DFT results

| Formula | Case | Method | Remark | Result |
|---|---|---|---|---|
| N at the Σ3 (110) twist grain boundary in bcc Mo | one solute atom per 0.84 nm² | r2SCAN meta-GGA | only its sign was checked against measurements | Rice-Wang change in the work of separation per solute atom (negative if embrittling) (solute at its most stable site on either fracture surface) -1.11 eV; change in the work of separation per area (solute at its most stable site on either fracture surface) -0.21 J/m² |
| H at the coincidence interface of Al(111) with Al2-terminated α-Al2O3(0001) | one solute per 0.83 nm² of interface, lattice-matched at 3:1 surface cells with a 30° twist, mismatch strain of 2.8% and 2.8% taken up by Al₂O₃ | GGA-PBEsol | the same calculation in r2SCAN missed its lab check; an idealized interface, with no sites tried inside the Al2O3; the interface's composition is only metastable; the fracture surfaces are metastable; the conductor would break within itself first | Rice-Wang change in the work of separation per solute atom (negative if embrittling) (solute on the Al2O3 fracture surface) -0.87 eV |
| B at the Σ9 symmetric tilt grain boundary with [11̄0] tilt axis and (221) habit plane in fcc Cu | areal solute density 1/0.77 nm⁻² | RPBE | only its sign in r2SCAN was checked against measurements | Rice-Wang change in the work of separation per solute atom (negative if embrittling) (solute at its most stable site on either fracture surface) 0.72 eV |
| interstitial F at the coincidence interface of RuAl(110) with Ti-terminated TiN(111) | one solute atom per 1.64 nm², matched at 13:21 surface cells, rotated by 11.3°, TiN strained by 1.7% and -1.2% | r2SCAN meta-GGA | this method missed its lab check; an idealized interface, with no sites tried inside the TiN; the conductor would break within itself first | Rice-Wang change in the work of separation per solute atom (negative if embrittling) (solute on the TiN fracture surface) -3.29 eV; change in the work of separation per area (solute on the TiN fracture surface) -0.32 J/m² |
| phosphorus at the coincidence-lattice interface between the (110) face of Mo and the (001) face of TiN | one solute per 0.84 nm² of interface, lattice-matched at 12:10 surface cells with a 26.2° twist, mismatch strain of -1.9% and -4.1% taken up by TiN | GGA-PBEsol | the same calculation in r2SCAN missed its lab check; an idealized interface, with no sites tried inside the TiN; the fracture surfaces are metastable | Rice-Wang change in the work of separation per solute atom (negative if embrittling) (solute on the Mo fracture surface) -0.65 eV |
| Ru at the Σ5 (310)[001] symmetric tilt grain boundary in fcc Ir | one solute atom per 0.94 nm² | RPBE | only its sign in r2SCAN was checked against measurements | Rice-Wang change in the work of separation per solute atom (negative if embrittling) (solute at its most stable site on either fracture surface) 0.01 eV |
| Si at the coincidence interface of Ru(0001) with β-Si3N4(0001) | one solute atom per 1.58 nm², matched at 25:3 surface cells, rotated by 30°, Si3N4 strained by 2.6% and 2.6% | GGA-PBEsol | the same calculation in r2SCAN missed its lab check; an idealized interface, with no sites tried inside the Si3N4 | Rice-Wang change in the work of separation per solute atom (negative if embrittling) (solute on the Ru fracture surface) -0.04 eV |
| Ta substituting for Si at the Σ11 (113)[1-10] symmetric tilt grain boundary in fluorite CoSi2 | one solute atom per 0.94 nm² | GGA-PBEsol | not checked against measurements; the fracture surfaces are metastable | Rice-Wang change in the work of separation per solute atom (negative if embrittling) (solute left where the cleavage finds it) 0.31 eV |
| Al at the Rh/β-Si₃N₄ coincidence phase boundary, (111) plane of Rh against (0001) plane of β-Si₃N₄ | one solute per 1.56 nm² of interface, lattice-matched at 25:3 surface cells with a 30° twist, mismatch strain of 2% and 2% taken up by Si₃N₄ | GGA-PBEsol | the same calculation in r2SCAN missed its lab check; an idealized interface, with no sites tried inside the Si3N4 | Rice-Wang change in the work of separation per solute atom (negative if embrittling) (solute on the Rh fracture surface) 0.09 eV |
| Cl substituting for Al at the coincidence interface of Al-terminated θ-CuAl2(001) with two sheets of graphene | one solute atom per 1.08 nm², matched at 3:20 surface cells, rotated by 15°, graphene strained by 3.5% and -0.4% | rev-vdW-DF2 | the same calculation in r2SCAN missed its lab check; an idealized interface, with no sites tried inside the graphene | Rice-Wang change in the work of separation per solute atom (negative if embrittling) (solute on the CuAl2 fracture surface) -0.82 eV |
| Al atom at the Mo/Ta coincidence interface with Mo(110) ∥ bcc Ta(110) | 1 solute per 0.63 nm², 9:8 surface unit cell match, twist angle 19.5°, Ta strain 1.1% and 1.1% | RPBE | the same calculation in r2SCAN missed its lab check; an idealized interface, with no sites tried inside the Ta; an atom of the conductor has entered the other material | Rice-Wang change in the work of separation per solute atom (negative if embrittling) (solute on the Ta fracture surface) -0.55 eV |
| hcp Ru (101̄1)[12̄10] symmetric tilt grain boundary containing Sc | areal solute density 1/0.66 nm⁻² | RPBE | only its sign in r2SCAN was checked against measurements | Rice-Wang change in the work of separation per solute atom (negative if embrittling) (solute left where the cleavage finds it) -0.80 eV |
| substitutional Ti on the Si site at the Si-terminated CoSi₂(111)/β-Si₃N₄(0001) coincidence interface | one solute per 0.49 nm² of interface, lattice-matched at 4:1 surface cells with a 0° twist, mismatch strain of -1.2% and -1.2% taken up by Si₃N₄ | RPBE | the same calculation in r2SCAN missed its lab check; an idealized interface, with no sites tried inside the Si3N4; the fracture surfaces are metastable | Rice-Wang change in the work of separation per solute atom (negative if embrittling) (solute on the CoSi2 fracture surface) -0.06 eV |
| B at the Σ3 (111)[1-10] symmetric tilt grain boundary in fcc Rh | one solute atom per 0.75 nm² | GGA-PBEsol | only its sign in r2SCAN was checked against measurements | Rice-Wang change in the work of separation per solute atom (negative if embrittling) (solute at its most stable site on either fracture surface) -0.32 eV |
| interstitial N at the Σ5 (310)[001] symmetric tilt grain boundary in CsCl-type RuAl | one solute atom per 0.84 nm² | GGA-PBEsol | not checked against measurements | Rice-Wang change in the work of separation per solute atom (negative if embrittling) (solute left where the cleavage finds it) -0.54 eV |
| chlorine atom replacing aluminum at the Σ3 [11̄0](112) symmetric tilt grain boundary in RhAl of CsCl type | areal solute density 1/0.87 nm⁻² | r2SCAN meta-GGA | not checked against measurements | Rice-Wang change in the work of separation per solute atom (negative if embrittling) (solute at its most stable site on either fracture surface) -4.04 eV; change in the work of separation per area (solute at its most stable site on either fracture surface) -0.74 J/m²; free-surface segregation energy from a substitutional site in bulk RhAl (negative if bound) (solute at its most stable site on either fracture surface) -5.09 eV |